First-principles data

Compound	Symmetry	Case	Functional	Result
hexagonal Al5 Fe1	P-62m, no. 189	NSP calculation	r²SCAN	mean density of states in a window of roughly ±0.4 eV centred on E_F 0.475 states/eV per atom; total energy with respect to the ferromagnetically initialised solution 59.16 meV per Fe atom
monoclinic Cr1 N2 Ta2 W1	P2_1/m, no. 11	-	MS-PBEl	mean density of states in a window of roughly ±0.4 eV centred on E_F 0.298 states/eV per atom
Ba3CaTi4O10	I4/mmm	on the lattice of Ba3EuTi4O10	GGA-PBEsol	mean density of states in a window of roughly ±0.4 eV centred on E_F 0.369 states/eV per atom; Hill shear modulus 65.40 GPa; VRH-averaged elastic modulus E 168.3 GPa; C11 297.8 GPa; C12 103.4 GPa; C13 71.77 GPa
orthorhombic Co3 Cu1	Pmmn, no. 59	-	r²SCAN	mean density of states in a window of roughly ±0.4 eV centred on E_F 0.697 states/eV per atom; spin polarisation of the electronic states near the Fermi level -61.81 %; largest single-site spin moment (m_max) 1.876 μB
CuAg3Au3In5	P3m1	-	GGA-PBEsol	mean density of states in a window of roughly ±0.4 eV centred on E_F 0.370 states/eV per atom
trigonal Pd1 Pt2 Se6	P-31c, no. 163	-	r2SCAN+D3(BJ)	mean density of states in a window of roughly ±0.4 eV centred on E_F 0.301 states/eV per atom; relative energy vs. the P-31m ordering with 67% heteroatomic pairs 3.257 meV per atom
Ca8Pd6CuAg	Fmm2	-	GGA-PBEsol	mean density of states in a window of roughly ±0.4 eV centred on E_F 0.375 states/eV per atom
MoCo2Pt	I4/mmm	at 5 GPa	r²SCAN	mean density of states in a window of roughly ±0.4 eV centred on E_F 0.519 states/eV per atom; largest single-site spin moment (m_max) 1.924 μB